Computed values

According to DFT (PBEsol), Al₃As₂Sb (P3m1) has a calculated widest gap near the Fermi level of 0.677 eV and a calculated gap between filled and empty levels of 0.677 eV. According to DFT (PBE), a neutral O interstitial in ilmenite-type lithium tantalate (40-atom supercell, referenced to the pure elements) has a formation energy of 1.20 eV.